Calculated properties

2H-MoS2 (P63/mmc) with V on 12.5% of the Mo sites (2.3×10²¹ cm⁻³), bulk layered crystal, periodic array of neutral dopants, at the undoped r2SCAN+rVV10 lattice, no spin-orbit coupling | TASK on r2SCAN+rVV10 geometries (remark: not checked against measurements) | mean energy of the V d level in the conduction band (above the valence band edge): 1.74 eV | bottom of the V d level in the conduction band (above the valence band edge): 1.04 eV | top of the V d level in the conduction band (above the valence band edge): 2.39 eV | filling of the V d level in the conduction band: 0.0 % | share on V of the V d level in the conduction band: 40 %